DFT results

Compound & System & Method & Remark & Isotropic hyperfine coupling to arsenic-75 [MHz] & ⁷⁵As anisotropic HFCC (A∥ − A_iso)/2 [MHz] \\
\hline
gallium arsenide (GaAs) & Au substituting for Ga, charge +1, spin 3/2, about C3v symmetry, nucleus: As with 3 Ga at 2.45 to 2.46 Å and 1 Au at 2.52 Å, 2.52 Å from the atom with the most spin, mean of 3 alike & r2SCAN on HSE06 geometries & the ground state is unsure; the isotropic part lacks core polarization; in a test radical the isotropic part was over 25% off the all-electron value & 23.2 & 23.3 \\